RPBE on rescaled rev-vdW-DF2 geometries gives outward diffusion of F at the W(100) surface (1.2 F atoms/nm², from its most stable site up to 2.15 Å deep to that on the surface) (remark: not checked against measurements) an overall barrier (without zero-point energy) of 0.34 eV. RPBE//r2SCAN+rVV10 predicts that the reaction O-H* + O-Sn(NMe2)3* → (O)2Sn(NMe2)2* + HNMe2 (later ligand exchange; following O-H* + Sn(NMe2)4 → O-Sn(NMe2)3* + HNMe2; the grafted Sn is bonded to one O and one OH of the surface) on hydroxylated beta-Ga₂O₃ (010) surface with 5.8 terminal and 5.8 bridging OH groups per square nanometre (1.37 nm² cell) (remark: r2SCAN+rVV10 missed its lab check on barriers; a higher saddle may lie on the way; the path ends above the lowest product, and the step's own rise may be far lower) has an overall barrier (largest rise from any state to a later one, desorption included) of 0.35 eV. RPBE//r2SCAN+rVV10 predicts that the etch step (*O)3Si(OH) + HF(g) + HF(g) → (*O)2SiF(OH) + *OH + HF(g) (HF breaking the Si-O back bond, with a second HF as the proton's relay) on amorphous SiO₂ terminated by -OSi(CH₃)₃ at 2.1 nm⁻² and -OH at 2.1 nm⁻² (at the Si that starts bonded to O at 1.60, O at 1.61, O at 1.62 and O at 1.65 Å, whose 1.60 Å bond breaks, 1.45 nm² cell) (remark: r2SCAN+rVV10 missed its lab check on barriers; a better way to the gas may need less; a higher saddle may lie on the way; one patch of a glass that a learned potential made; one site of one small amorphous model) has an overall barrier (largest rise from any state to a later one, desorption included) of 1.52 eV. HSE06-D3(BJ)//r2SCAN+rVV10 predicts that the ligand transfer F* + BBr3 → Br* + BFBr2, which hands Br to a top Li atom (originally bonded to 5 F) on LiF(100) (1.18 nm² cell) (remark: r2SCAN+rVV10 missed its lab check on barriers; a lower path may exist; a more strongly bound state lies off this path; the saddle may be that of another motion) has an overall barrier (largest rise from any state to a later one, desorption included) of 0.64 eV. r2SCAN+rVV10 predicts that the ligand transfer F* + AlCl(CH3)2 → Cl* + AlF(CH3)2, which hands Cl to a top In atom (originally bonded to 3 O and 3 F) on fluorinated (111) facet of bixbyite In₂O₃ carrying 3.4 F per square nanometre (1.78 nm² cell) (remark: this method missed its lab check on barriers; a higher saddle may lie on the way; a lower path may exist; a more strongly bound state lies off this path; the reagent may bind far more strongly at the surface's O; the saddle may be that of another motion) has an overall barrier (largest rise from any state to a later one, desorption included) of 2.28 eV. r2SCAN+rVV10 on rescaled rev-vdW-DF2 geometries gives diffusion of subsurface B toward the Si-terminated PtSi(011) surface (axes b < a < c, 1.3 B atoms/nm², from its most stable site 2.37 to 4.73 Å deep to that up to 2.37 Å deep) (remark: not checked against measurements; a host atom moved far off its site) an overall barrier (without zero-point energy) of 1.15 eV. r2SCAN+rVV10 gives the etch step *RuCl2 + *Cl → RuCl3(g) (the Ru is an adatom, and takes Cl from the terrace) on RuAl(110) bearing 4.0 Cl per nm² on the terrace (1.00 nm² cell) (remark: not checked against measurements; its electronic state is in doubt; r2SCAN+rVV10's magnetism here may be an artefact; the open-shell product is less sure) an overall barrier (largest rise from any state to a later one, desorption included) of 5.23 eV. RPBE//r2SCAN+rVV10 predicts that the ligand transfer F* + SiCl(CH3)3 → Cl* + SiF(CH3)3, which hands Cl to a top Al atom (originally bonded to 5 F) on α-AlF3(01-12) at its fivefold site (1.92 nm² cell) (remark: r2SCAN+rVV10 missed its lab check on barriers; a more strongly bound state lies off this path; the ligand ends on another atom) has an overall barrier (largest rise from any state to a later one, desorption included) of 0.82 eV. HSE06-D3(BJ)//r2SCAN+rVV10 gives the ligand transfer F* + B(CH3)3 → CH3* + BF(CH3)2, which hands CH3 to a top Al atom (originally bonded to 2 O and 2 F) on fluorinated α-Al2O3(0001), with 10.2 F per nm² (1.37 nm² cell) (remark: r2SCAN+rVV10 missed its lab check on barriers; a more strongly bound state lies off this path; the starting site has a lower form) an overall barrier (largest rise from any state to a later one, desorption included) of 0.36 eV. HSE06-D3(BJ)//r2SCAN+rVV10 gives the ligand transfer Cl* + HI → I* + HCl, which hands I to a top Cu atom (originally bonded to 3 Cl) on CuCl (110) (1.60 nm² cell) (remark: r2SCAN+rVV10 missed its lab check on barriers; a lower path may exist; includes a rearrangement after desorption; the whole slab distorted, so it may not be the real surface) an overall barrier (largest rise from any state to a later one, desorption included) of 0.37 eV. r2SCAN+rVV10 on rescaled rev-vdW-DF2 geometries predicts that N migration (inward) at tetragonal WSi₂(112) (Si termination) (the most weakly bound atom of an adsorbed layer of 9.7 N atoms/nm² (8 per cell), with the others left on the surface, from its most stable site on the surface to that up to 2.15 Å deep) (remark: not checked against measurements; the layer reconstructs the surface, and other reconstructions may be lower; metastable, as a structure with one of the layer's atoms under the surface lies lower; the highest saddle may be that of a move along the surface) has an overall barrier (without zero-point energy) of 1.46 eV. RPBE on rescaled rev-vdW-DF2 geometries predicts that diffusion of subsurface P toward the Si-terminated TaSi₂(101̄2) surface (1.0 P atoms/nm², from its most stable site up to 2.15 Å deep to that on the surface) (remark: not checked against measurements; a host atom moved far off its site; metastable, as a structure with a displaced host atom lies over 1 eV lower) has an overall barrier (without zero-point energy) of 0.34 eV.